* 2H-tungsten diselenide (space group P6$_{3}$/mmc, #194): r2SCAN meta-GGA calculated Kane energy parameter of the lowest vertical band-to-band transition 3.09 eV, calculated absorption onset offset E$_{onset}$ − E$_{g}$ 0.52 eV
* Nb$_{2}$V$_{4}$O$_{9}$ (space group P-3c1, #165): r2SCAN+U calculated Kane energy parameter of the lowest vertical band-to-band transition 0.22 eV, calculated absorption onset offset E$_{onset}$ − E$_{g}$ 0.03 eV, birefringence at 589 nm 0.341, index of refraction at 589 nm 1.91
* BaTb$_{2}$S$_{4}$ (space group Pnma, #62): r2SCAN+rVV10 (remark: 4f levels left out) calculated Kane energy parameter of the lowest vertical band-to-band transition 0.00 eV
* PtSnSe (space group R3, #146), gap: HSE06, wavelength: 589, thickness: 500: r2SCAN+rVV10 calculated Kane energy parameter of the lowest vertical band-to-band transition 0.30 eV
* InGaTe5 (space group I-4): r2SCAN+rVV10 calculated Kane energy parameter of the lowest vertical band-to-band transition 1.17 eV
* chalcopyrite zinc silicon arsenide: r2SCAN+rVV10 calculated Kane energy parameter of the lowest vertical band-to-band transition 0.00 eV
* Ba$_{2}$PrAsS$_{2}$ (space group I4/mmm, #139): r2SCAN+rVV10 (remark: 4f levels left out) calculated Kane energy parameter of the lowest vertical band-to-band transition 2.05 eV
* KBaPrTeS$_{2}$ (space group Cmcm, #63): r2SCAN+rVV10 (remark: 4f levels left out) calculated Kane energy parameter of the lowest vertical band-to-band transition 0.19 eV
* La$_{3}$TiO$_{6}$ (space group Cmc2$_{1}$, #36): r2SCAN+U calculated Kane energy parameter of the lowest vertical band-to-band transition 0.01 eV, calculated absorption onset offset E$_{onset}$ − E$_{g}$ 0.14 eV, birefringence at 589 nm 0.096, index of refraction at 589 nm 2.10
* Sr2Br3F13 (space group P-1), gap: own, wavelength: 589, thickness: 500: r2SCAN meta-GGA calculated Kane energy parameter of the lowest vertical band-to-band transition 0.00 eV
* Pb$_{4}$HfTi$_{3}$O$_{12}$ (space group I4mm, #107): r2SCAN meta-GGA calculated Kane energy parameter of the lowest vertical band-to-band transition 0.04 eV
* ZnAl$_{3}$ZrN$_{5}$ (space group R3m, #160), gap: HSE06, wavelength: 589, thickness: 500: r2SCAN meta-GGA calculated Kane energy parameter of the lowest vertical band-to-band transition 1.42 eV